Calculated properties

crystal, space group, case, method, volume [Å³/atom]
TaTiCo3Cu, R3m, +2.4% uniaxial strain along [0001], EAM (force field), 13
TiCo6Al6, Immm, -, GGA-PBEsol, 12
Ta3Mo5, Imm2, -, GGA-PBEsol, 16
Sc2HfPd, P4/mmm, -, r²SCAN, 20